DFT results

rev-vdW-DF2 gives Li₇Sn₂ (space group Cmmm) (uniaxially strained by +1.5% along [010]) an electronic DOS in a window of about ±0.4 eV centered on the Fermi energy of 0.176 states/eV per atom, an E_strained − E_unstrained of 0.690 meV/atom and a σ_uniaxial (tensile > 0) of 0.827 GPa.

GGA-PBEsol predicts that AgCoAl (space group I4mm) (+4.5% (001) biaxial strain) (remark: without LO-TO splitting) has a highest phonon wavenumber at q = 0 (without LO–TO splitting) of 297 cm^-1.

PET-MAD-S 1.6 (machine-learned potential) predicts that Sn2GeSi (space group R3m) has an enthalpy of formation of 0.2 eV/atom.

GGA-PBEsol predicts that In₇P₆As (space group R3m) (+0.8% (0001) biaxial strain) has an E_strained − E_unstrained of 1.345 meV/atom and an average in-plane normal stress (+ tensile, − compressive) of 1.053 GPa.

GGA-PBE predicts that CsMnI3 (space group P63/mmc) (-1.2% biaxial strain in the (0001) plane) has a magnetic moment of 0.0 μ_B/atom.

HSE06@PBE predicts that Cd₃HgTe₄ (space group Cm) (+1% (100) biaxial strain) has a theoretical band gap of 0.9 eV. Experiment gives Cd0.75Hg0.25Te (alloy, F-43m) an optical gap of 1.03 eV (film, electrodeposited, annealed at 300 C, optical absorption).

GGA-PBEsol predicts that PbTiO3 (space group R3m) has a theoretical band gap of 2.2 eV.

GGA-PBE gives cubic ZrN a density ρ of 7.257 g/cm3, a mean nearest-neighbour distance of 2.292 Å, a cell parameter a of 4.584 Å and a ⟨d⟩ from the Zr site to its 6 NNs of 2.292 Å. Measurements on it find a density of 7.3 g/cm³ (rocksalt, X-ray density) and a = 4.577 Å (fcc).

GGA-PBE gives ScInN2 (space group P-3m1) (+2.4% uniaxial strain along [0001]) a mean atomic volume of 12 A^3/atom.

PET-OMat-S (machine-learned potential) predicts that AuCuGa₂O₄ (space group P6̄m2) has a mean atomic volume of 12 A^3/atom.

GGA-PBE gives fluorite ZrO₂ a conduction-band effective mass of 0.78 m₀.

PET-OMAD-S (machine-learned potential) gives Pb2SSe (space group P3m1) a mean atomic volume of 33 A^3/atom.

GGA-PBEsol gives Pb2P2O7 (space group P21/c) (+1.5% biaxial strain in the (001) plane) (remark: doubtful) a directionally averaged hole effective mass (harmonic mean) of 1.091 m₀.

GGA-PBE predicts that Hf3CN2 (space group P6322) (+0.8% biaxial strain in the (0001) plane) has a theoretical band gap of 0.0 eV.

HSE06@PBE gives beta-Si₃N₄ (uniaxially strained by +2% along [11̄00]) a theoretical band gap of 5.8 eV. When unstrained Si3N4 (amorphous) is measured, the band gap is 5.0 eV (stoichiometric).

GGA-PBE predicts that InTaO₄ (space group P4̄m2) has a theoretical smallest direct gap of 3.190 eV.

MACE-MPA-0 (machine-learned potential) gives AgCu₃Ni₂Sn₂ (space group Amm2) an incompressibility of 110 GPa.

GGA-PBEsol predicts that YSc2InN4 (space group P1) has a theoretical smallest direct gap of 0.698 eV.

LDA gives Zr₅C₂P₃ (space group R3̄m) a theoretical band gap of 0.0 eV.

GGA-PBEsol predicts that Ga₂B₃As₅ (space group R3m) has an enthalpy of formation of 0.1 eV/atom.

PET-MAD-S 1.6 (machine-learned potential) gives CdZnO₂ (space group P4̄m2) (+1.2% (001) biaxial strain) (remark: without LO-TO splitting) a highest phonon wavenumber at q = 0 (without LO–TO splitting) of 493 cm^-1.

rev-vdW-DF2 predicts that Fe₃CoTe₄ (space group P4̄m2) (+1.5% (001) biaxial strain) has a relative change in the (001) interplanar spacing of -1.232 %.

LDA predicts that chalcopyrite CuGaSe₂ (-1.5% (001) biaxial strain) has a relative change in the (001) interplanar spacing of 1.844 %.

GGA-PBE predicts that Au₄InSn (space group C2) (remark: doubtful: it includes the strain energy of another functional's geometry) has an enthalpy of formation of -0.1 eV/atom.